Calculated properties

With r2SCAN, we obtain for NbV2Al4 [I4/mmm] a mean Bader charge on niobium atoms of 0.41 e, a mean Bader charge on vanadium atoms of 0.29 e and a mean Bader charge on aluminum atoms of -0.25 e.
Calculations on Mn6AlGe [P4/mmm] with r2SCAN yield a mean Bader charge on manganese atoms of 0.01 e, a mean Bader charge on aluminum atoms of 0.71 e and a mean Bader charge on germanium atoms of -0.79 e.